Computed values

Task: estimate the r2SCAN+rVV10 result for amorphous TiO2-SiO2-Nb2O5 (38.8 mol% SiO2 and 17.6 mol% Nb2O5, balance TiO2) (remark: a learned potential made the glass; this method failed its lab check; its conductivities tend to be low).
Answer: Allen-Feldman thermal conductivity (600 K) 1.02 W/(m K)

Task: estimate the r2SCAN+rVV10 result for amorphous As49Se51 (remark: a learned potential made the glass; this method failed its lab check; its conductivities tend to be low).
Answer: Allen-Feldman thermal conductivity (600 K) 0.155 W/(m K)

Task: estimate the r2SCAN+rVV10 result for amorphous Sb37Se8Te55 (remark: a learned potential made the glass; this method failed its lab check; its conductivities tend to be low).
Answer: Allen-Feldman thermal conductivity (100 K) 0.158 W/(m K), Allen-Feldman thermal conductivity (150 K) 0.164 W/(m K), Allen-Feldman thermal conductivity (200 K) 0.167 W/(m K), Allen-Feldman thermal conductivity (250 K) 0.168 W/(m K), Allen-Feldman thermal conductivity (400 K) 0.170 W/(m K) and Allen-Feldman thermal conductivity (500 K) 0.170 W/(m K)

Task: estimate the r2SCAN+rVV10 result for amorphous Zr0.73Si0.27O2 (remark: a learned potential made the glass; this method failed its lab check; its conductivities tend to be low).
Answer: Allen-Feldman thermal conductivity (100 K) 0.452 W/(m K), Allen-Feldman thermal conductivity (150 K) 0.635 W/(m K), Allen-Feldman thermal conductivity (200 K) 0.764 W/(m K), Allen-Feldman thermal conductivity (250 K) 0.856 W/(m K), Allen-Feldman thermal conductivity (400 K) 1.00 W/(m K) and Allen-Feldman thermal conductivity (500 K) 1.05 W/(m K)

Q: What does r2SCAN+rVV10 give for amorphous Si0.43N0.31H0.26 (density 2.495 g/cm³) (remark: a learned potential made the glass; this method failed its lab check; its conductivities tend to be low)?
A: The Allen-Feldman thermal conductivity (100 K) is 0.396 W/(m K), the Allen-Feldman thermal conductivity (150 K) is 0.580 W/(m K), the Allen-Feldman thermal conductivity (200 K) is 0.710 W/(m K), the Allen-Feldman thermal conductivity (250 K) is 0.804 W/(m K), the Allen-Feldman thermal conductivity (400 K) is 0.965 W/(m K) and the Allen-Feldman thermal conductivity (500 K) is 1.02 W/(m K).

Q: What does r2SCAN+rVV10 give for amorphous Hf0.8Y0.11Ti0.09O1.945 (remark: a learned potential made the glass; this method failed its lab check; its conductivities tend to be low)?
A: The Allen-Feldman thermal conductivity (100 K) is 0.412 W/(m K), the Allen-Feldman thermal conductivity (150 K) is 0.571 W/(m K), the Allen-Feldman thermal conductivity (200 K) is 0.693 W/(m K), the Allen-Feldman thermal conductivity (250 K) is 0.782 W/(m K), the Allen-Feldman thermal conductivity (400 K) is 0.925 W/(m K) and the Allen-Feldman thermal conductivity (500 K) is 0.970 W/(m K).

Q: What does r2SCAN+rVV10 give for an amorphous solid of 55.0% SiO2, 25.0% Na2O, 11.0% CaO, 8.0% MgO, 1.0% Al2O3 by moles (remark: a learned potential made the glass; the cells have voids; this method failed its lab check; its conductivities tend to be low)?
A: The Allen-Feldman thermal conductivity (600 K) is 0.888 W/(m K).

Q: What does r2SCAN+rVV10 give for amorphous Ge5Se35Si15Te45 (remark: a learned potential made the glass; the alloy has partly unmixed; this method failed its lab check; its conductivities tend to be low)?
A: The Allen-Feldman thermal conductivity (600 K) is 0.120 W/(m K).

Task: estimate the r2SCAN+rVV10 result for amorphous B69C31 at 2.101 g/cm³ (remark: a learned potential made the glass; this method failed its lab check; its conductivities tend to be low).
Answer: Allen-Feldman thermal conductivity (600 K) 2.00 W/(m K)

Task: estimate the r2SCAN+rVV10 result for amorphous Si0.36Al0.35Hf0.29OxNy (N/(N+O) = 0.2) (remark: a learned potential made the glass; this method failed its lab check; its conductivities tend to be low).
Answer: Allen-Feldman thermal conductivity (600 K) 0.998 W/(m K)

Q: What does r2SCAN+rVV10 give for amorphous Ge24S50Te26 (remark: a learned potential made the glass; this method failed its lab check; its conductivities tend to be low)?
A: The Allen-Feldman thermal conductivity (600 K) is 0.151 W/(m K).

Task: estimate the r2SCAN+rVV10 result for amorphous Sb25Se54Te21 (remark: a learned potential made the glass; this method failed its lab check; its conductivities tend to be low).
Answer: Allen-Feldman thermal conductivity (600 K) 0.172 W/(m K)

Q: What does r2SCAN+rVV10 give for a-ZnO–SnO2 (52 mol% ZnO, 48 mol% SnO2) (remark: a learned potential made the glass; this method failed its lab check; its conductivities tend to be low)?
A: The Allen-Feldman thermal conductivity (100 K) is 0.463 W/(m K), the Allen-Feldman thermal conductivity (150 K) is 0.607 W/(m K), the Allen-Feldman thermal conductivity (200 K) is 0.705 W/(m K), the Allen-Feldman thermal conductivity (250 K) is 0.773 W/(m K), the Allen-Feldman thermal conductivity (400 K) is 0.877 W/(m K) and the Allen-Feldman thermal conductivity (500 K) is 0.908 W/(m K).

Q: What does r2SCAN+rVV10 give for amorphous Al2O3-TiO2-Ta2O5 (38.5 mol% Al2O3 and 9.6 mol% Ta2O5, balance TiO2) (remark: a learned potential made the glass; this method failed its lab check; its conductivities tend to be low)?
A: The Allen-Feldman thermal conductivity (600 K) is 1.37 W/(m K).

Q: What does r2SCAN+rVV10 give for amorphous Al72Hf12Zr9Y7 oxide (remark: a learned potential made the glass; this method failed its lab check; its conductivities tend to be low)?
A: The Allen-Feldman thermal conductivity (600 K) is 1.37 W/(m K).

Q: What does r2SCAN+rVV10 give for amorphous As5Se67Te28 (remark: a learned potential made the glass; this method failed its lab check; its conductivities tend to be low)?
A: The Allen-Feldman thermal conductivity (600 K) is 0.136 W/(m K).

Task: estimate the r2SCAN+rVV10 result for amorphous Y2O3/Al2O3-doped SiO2 (15.3 mol% Y2O3 and 7.4 mol% Al2O3) (remark: a learned potential made the glass; this method failed its lab check; its conductivities tend to be low).
Answer: Allen-Feldman thermal conductivity (100 K) 0.408 W/(m K), Allen-Feldman thermal conductivity (150 K) 0.551 W/(m K), Allen-Feldman thermal conductivity (200 K) 0.650 W/(m K), Allen-Feldman thermal conductivity (250 K) 0.722 W/(m K), Allen-Feldman thermal conductivity (400 K) 0.848 W/(m K) and Allen-Feldman thermal conductivity (500 K) 0.894 W/(m K)

Task: estimate the r2SCAN+rVV10 result for amorphous Si0.85Al0.15O1.925 (remark: a learned potential made the glass; this method failed its lab check; its conductivities tend to be low).
Answer: Allen-Feldman thermal conductivity (100 K) 0.465 W/(m K), Allen-Feldman thermal conductivity (150 K) 0.653 W/(m K), Allen-Feldman thermal conductivity (200 K) 0.784 W/(m K), Allen-Feldman thermal conductivity (250 K) 0.878 W/(m K), Allen-Feldman thermal conductivity (400 K) 1.05 W/(m K) and Allen-Feldman thermal conductivity (500 K) 1.11 W/(m K)

Task: estimate the r2SCAN+rVV10 result for amorphous Al2O3/P2O5/Y2O3-doped SiO2 (7.2 mol% Al2O3, 7.2 mol% P2O5 and 6 mol% Y2O3) (remark: a learned potential made the glass; this method failed its lab check; its conductivities tend to be low).
Answer: Allen-Feldman thermal conductivity (600 K) 0.984 W/(m K)

Task: estimate the r2SCAN+rVV10 result for amorphous S26Sb23Se51 (remark: a learned potential made the glass; this method failed its lab check; its conductivities tend to be low).
Answer: Allen-Feldman thermal conductivity (600 K) 0.143 W/(m K)

Q: What does r2SCAN+rVV10 give for amorphous Ta2O5-HfO2-La2O3 (31.9 mol% HfO2 and 6.7 mol% La2O3, balance Ta2O5) (remark: a learned potential made the glass; this method failed its lab check; its conductivities tend to be low)?
A: The Allen-Feldman thermal conductivity (100 K) is 0.358 W/(m K), the Allen-Feldman thermal conductivity (150 K) is 0.473 W/(m K), the Allen-Feldman thermal conductivity (200 K) is 0.557 W/(m K), the Allen-Feldman thermal conductivity (250 K) is 0.619 W/(m K), the Allen-Feldman thermal conductivity (400 K) is 0.725 W/(m K) and the Allen-Feldman thermal conductivity (500 K) is 0.760 W/(m K).

Q: What does r2SCAN+rVV10 give for amorphous C53H47 at 1.947 g/cm³ (remark: a learned potential made the glass; the glass is under strong stress; this method failed its lab check; its conductivities tend to be low)?
A: The Allen-Feldman thermal conductivity (100 K) is 0.379 W/(m K), the Allen-Feldman thermal conductivity (150 K) is 0.603 W/(m K), the Allen-Feldman thermal conductivity (200 K) is 0.793 W/(m K), the Allen-Feldman thermal conductivity (250 K) is 0.952 W/(m K), the Allen-Feldman thermal conductivity (400 K) is 1.29 W/(m K) and the Allen-Feldman thermal conductivity (500 K) is 1.43 W/(m K).

Task: estimate the r2SCAN+rVV10 result for amorphous Al2O3-doped TiO2 (15.6 mol% Al2O3) (remark: a learned potential made the glass; this method failed its lab check; its conductivities tend to be low).
Answer: Allen-Feldman thermal conductivity (600 K) 1.56 W/(m K)

Q: What does r2SCAN+rVV10 give for amorphous In2O3-SnO2-GeO2-SiO2 (26.6 mol% In2O3, 22.8 mol% GeO2 and 16.5 mol% SiO2, balance SnO2) (remark: a learned potential made the glass; this method failed its lab check; its conductivities tend to be low)?
A: The Allen-Feldman thermal conductivity (100 K) is 0.401 W/(m K), the Allen-Feldman thermal conductivity (150 K) is 0.521 W/(m K), the Allen-Feldman thermal conductivity (200 K) is 0.601 W/(m K), the Allen-Feldman thermal conductivity (250 K) is 0.656 W/(m K), the Allen-Feldman thermal conductivity (400 K) is 0.741 W/(m K) and the Allen-Feldman thermal conductivity (500 K) is 0.767 W/(m K).

Q: What does r2SCAN+rVV10 give for amorphous Al0.76Zr0.19Ti0.05O1.62 (remark: a learned potential made the glass; this method failed its lab check; its conductivities tend to be low)?
A: The Allen-Feldman thermal conductivity (600 K) is 1.59 W/(m K).

Q: What does r2SCAN+rVV10 give for amorphous Si87Mg13 oxide (remark: a learned potential made the glass; the cells have voids; this method failed its lab check; its conductivities tend to be low)?
A: The Allen-Feldman thermal conductivity (100 K) is 0.452 W/(m K), the Allen-Feldman thermal conductivity (150 K) is 0.630 W/(m K), the Allen-Feldman thermal conductivity (200 K) is 0.754 W/(m K), the Allen-Feldman thermal conductivity (250 K) is 0.843 W/(m K), the Allen-Feldman thermal conductivity (400 K) is 1.00 W/(m K) and the Allen-Feldman thermal conductivity (500 K) is 1.06 W/(m K).

Q: What does r2SCAN+rVV10 give for amorphous Ge26Se38Te36 (remark: a learned potential made the glass; this method failed its lab check; its conductivities tend to be low)?
A: The Allen-Feldman thermal conductivity (600 K) is 0.128 W/(m K).

Q: What does r2SCAN+rVV10 give for amorphous ZrO2-SiO2-Y2O3 (33.7 mol% SiO2 and 16.3 mol% Y2O3, balance ZrO2) (remark: a learned potential made the glass; this method failed its lab check; its conductivities tend to be low)?
A: The Allen-Feldman thermal conductivity (100 K) is 0.437 W/(m K), the Allen-Feldman thermal conductivity (150 K) is 0.602 W/(m K), the Allen-Feldman thermal conductivity (200 K) is 0.716 W/(m K), the Allen-Feldman thermal conductivity (250 K) is 0.795 W/(m K), the Allen-Feldman thermal conductivity (400 K) is 0.921 W/(m K) and the Allen-Feldman thermal conductivity (500 K) is 0.960 W/(m K).

Task: estimate the r2SCAN+rVV10 result for amorphous As35S12Te53 (remark: a learned potential made the glass; this method failed its lab check; its conductivities tend to be low).
Answer: Allen-Feldman thermal conductivity (600 K) 0.132 W/(m K)

Q: What does r2SCAN+rVV10 give for amorphous Si47B34P19 oxide (remark: a learned potential made the glass; this method failed its lab check; its conductivities tend to be low)?
A: The Allen-Feldman thermal conductivity (100 K) is 0.370 W/(m K), the Allen-Feldman thermal conductivity (150 K) is 0.504 W/(m K), the Allen-Feldman thermal conductivity (200 K) is 0.601 W/(m K), the Allen-Feldman thermal conductivity (250 K) is 0.674 W/(m K), the Allen-Feldman thermal conductivity (400 K) is 0.814 W/(m K) and the Allen-Feldman thermal conductivity (500 K) is 0.869 W/(m K).

Q: What does r2SCAN+rVV10 give for amorphous (SiO2)0.705(CaO)0.104(Na2O)0.132(MgO)0.059 (remark: a learned potential made the glass; this method failed its lab check; its conductivities tend to be low)?
A: The Allen-Feldman thermal conductivity (600 K) is 0.963 W/(m K).

Task: estimate the r2SCAN+rVV10 result for amorphous Sb39Se40Te21 (remark: a learned potential made the glass; this method failed its lab check; its conductivities tend to be low).
Answer: Allen-Feldman thermal conductivity (600 K) 0.176 W/(m K)